{"compound": "bond scission in SiFCH3* yielding SiCH3* + F* on hexagonal MoSi2(10-11) terminated by Si atoms", "method": "r²SCAN+rVV10//rev-vdW-DF2", "remark": "the same calculation in rev-vdW-DF2 missed its lab check", "E_a from the adsorbed reactant [eV]": 0.42}
{"compound": "the reaction AlBr* → Al* + Br* on Mo(321)", "method": "optB88-vdW//rev-vdW-DF2", "remark": "the same calculation in rev-vdW-DF2 missed its lab check", "E_a from the adsorbed reactant [eV]": 0.06, "transition-state energy relative to the gas-phase reactant [eV]": -3.60}
{"compound": "I-transfer step from adsorbed CH3I to the Rh(111) surface, CH3I* → CH3* + I*", "method": "RPBE//rev-vdW-DF2", "E_a from the adsorbed reactant [eV]": 0.56, "transition-state energy relative to the gas-phase reactant [eV]": 0.24}
{"compound": "AlH2(N(CH3)3)* → AlH2* + N(CH3)3* on the Cu(111) surface", "method": "optB88-vdW//rev-vdW-DF2", "remark": "the same calculation in rev-vdW-DF2 missed its lab check", "E_a from the adsorbed reactant [eV]": 0.77}
{"compound": "the reaction RuHF4* → RuF4* + H* on Ru(0001)", "method": "RPBE//rev-vdW-DF2", "remark": "further bonds break past the saddle", "E_a from the adsorbed reactant [eV]": 0.18}
{"compound": "reaction Si3H8* → SiH3SiH2* + SiH3* on Si-terminated C54-TiSi2(111) precovered with 10.3 Cl per nm²", "system": "A = 1.36 nm²", "method": "r²SCAN+rVV10//rev-vdW-DF2", "remark": "the same calculation in rev-vdW-DF2 missed its lab check on clean surfaces' barriers; the surface itself rearranges; the layer rearranges into a lower form than its reference; an adsorbed state may be short-lived; it may split as it lands; the layer has a lower arrangement that the search missed; the saddle has no imaginary mode on a rigid slab; counts from the reactant's rearranged layer; the top may be too high, as its layer is in a higher form than the reactant's; may include a further rebuilding of the surface", "E_a from the adsorbed reactant [eV]": 2.65}
{"compound": "elementary step CH3C(ads) → CH3(ads) + C(ads) on tetragonal WSi2(112) with Si termination", "method": "optB88-vdW//rev-vdW-DF2", "remark": "the same calculation in rev-vdW-DF2 missed its lab check", "E_a from the adsorbed reactant [eV]": 2.30}
{"compound": "dissociation of adsorbed Nb(CH3) into adsorbed Nb and adsorbed CH3 on the Si-terminated NbSi2(10-12) surface", "method": "optB88-vdW//rev-vdW-DF2", "remark": "the same calculation in rev-vdW-DF2 missed its lab check; the saddle has no imaginary mode on a rigid slab; an earlier saddle may be higher; the saddle is mainly another motion than the bond's breaking", "E_a from the adsorbed reactant [eV]": 0.51}
{"compound": "reaction Mo((CH3)3CNH)(NH3)* → Mo((CH3)3CN)(NH3)* + H* on Mo/N-terminated β-Mo2N(001)", "method": "RPBE//rev-vdW-DF2", "remark": "the program warned about an electronic state; the barrier may be too low, as DFT didn't follow the whole path", "E_a from the adsorbed reactant [eV]": 1.17}
{"compound": "the reaction SiH2F* → SiH2* + F* on Ru/Si-terminated CsCl-type RuSi(110)", "method": "rev-vdW-DF2", "remark": "this method missed its lab check", "E_a from the adsorbed reactant [eV]": 0.89}
{"compound": "ligand dissociation Co(CH3CH(CH3)NCHCHNC(CH3)CH3)* → Co* + CH3CH(CH3)NCHCHNC(CH3)CH3* on the mixed Al/Co-terminated (110) face of CoAl", "method": "rev-vdW-DF2", "remark": "this method missed its lab check; the saddle has no imaginary mode on a rigid slab; the program warned about an electronic state", "E_a from the adsorbed reactant [eV]": 1.08}
{"compound": "decomposition of adsorbed Rh(C2H5)F2 to adsorbed RhF2 and adsorbed C2H5 on Al/Rh-terminated RhAl(110)", "method": "optB88-vdW//rev-vdW-DF2", "remark": "the same calculation in rev-vdW-DF2 missed its lab check", "E_a from the adsorbed reactant [eV]": 1.17}
{"compound": "reaction Al(CH3CH(CH2)CH3)3F* → Al(CH3CH(CH2)CH3)2F* + CH3CH(CH2)CH3* on Al-terminated γ-TiAl(110)", "method": "RPBE//rev-vdW-DF2", "E_a from the adsorbed reactant [eV]": 0.61}
{"compound": "H-transfer step from adsorbed CH3C(CH)(CH3)NH2 to the Ir(111) surface, CH3C(CH)(CH3)NH2* → CH3C(C)(CH3)NH2* + H*", "method": "rev-vdW-DF2", "remark": "this method missed its lab check", "E_a from the adsorbed reactant [eV]": 0.48}
{"compound": "elementary step Al(CH3CH(CH2)CH3)I2* → I* + Al(CH3CH(CH2)CH3)I* on the Al termination of Al3Ti(110)", "method": "r²SCAN+rVV10//rev-vdW-DF2", "remark": "the same calculation in rev-vdW-DF2 missed its lab check; an adsorbate has partly split", "E_a from the adsorbed reactant [eV]": 0.06}
{"compound": "the reaction Ir(Me-amd)(CO)2* → Ir(CO)2* + Me-amd* on Si-terminated IrSi(011) (axes b < a < c)", "system": "Me-amd: N,N'-dimethylacetamidinate", "method": "rev-vdW-DF2", "remark": "this method missed its lab check", "E_a from the adsorbed reactant [eV]": 0.22, "transition-state energy relative to the gas-phase reactant [eV]": -3.35}